DFT results

- H-Si(100) surface (2×1, 1 H on each dimer atom), etch step (*Si)2SiBr2 → the surface without it + SiBr2(g) (SiBr2 leaving; once the site has reacted with 1 HBr), 1.18 nm² surface cell: r2SCAN+rVV10 (remark: the saddle covers only part of the step) zero-point vibrational energy correction to the barrier -0.04 eV
- single-silanol-terminated (101) surface of α-cristobalite SiO2 with a hydroxyl density of 4.9 nm⁻², etch step (*O)SnF3 + HF(g) → *OH + SnF4(g) (HF breaking the last Sn-O back bond; once the site has reacted with 2 HF; Sn in place of the reacting Si atom; the site also has a dative bond to *OH), 1.63 nm² surface cell: r2SCAN+rVV10 zero-point contribution to the activation barrier measured from the adsorbed reactant 0.01 eV, ZPE correction to the transition-state energy relative to the separated reactants 0.09 eV, zero-point energy correction to the adsorption energy prior to reaction 0.08 eV, ZPVE term in ΔE_r (sep. reactants → sep. products) 0.03 eV
- bare Ge(100), with buckled dimers (p(2×2)), reaction SiH2(NEt2)2 → SiH2(NEt2)* + NEt2* (dissociative adsorption), 1.28 nm² surface cell: r2SCAN+rVV10 (remark: crowded by its periodic images) ZPE contribution to the surface reaction barrier E_a, referenced to the adsorbed reactant -0.01 eV, zero-point energy correction to the transition-state energy relative to the separated reactants 0.01 eV
- β-Si3N4(0001) terminated with 6.0 NH2 and 6.0 NH groups per nm², reaction N-Zr(C5H5)(NH2)(NMe2)* + NH3 → N-Zr(C5H5)(NH2)2* + HNMe2 (co-reactant's ligand exchange; following N-H* + ZrCp(NMe2)3 → N-Zr(C5H5)(NMe2)2* + HNMe2 and then N-Zr(C5H5)(NMe2)2* + NH3 → N-Zr(C5H5)(NH2)(NMe2)* + HNMe2; the grafted Zr is bonded to one NH of the surface), 1.50 nm² supercell: r2SCAN+rVV10 zero-point vibrational energy (ZPVE) correction to the barrier from the adsorbed state -0.10 eV, zero-point energy correction to the transition-state energy relative to the separated reactants -0.03 eV, ZPE correction to the pre-reaction adsorption energy 0.08 eV, reaction zero-point energy change ΔZPE (infinitely separated reactants to infinitely separated products) 0.03 eV